Simulation summary

near-interface Fe_Ga in an a-Al2O3/a-InGaZnO4 stack, 0.4 Å into the amorphous InGaZnO4 from interface 2, at a site bonded to 5 O by HSE06 hybrid DFT (remark: one site in one model; one charge is only metastable; the glass itself may hold the carrier; includes rebonding) -> Franck–Condon (vertical) transition level from charge -1 to 0, above E_v of a-InGaZnO4 1.36 eV, reorganisation energy released in charge state 0 after vertical charge transition from -1 1.56 eV, ΔQ (0/-1) 6.6 amu^½ Å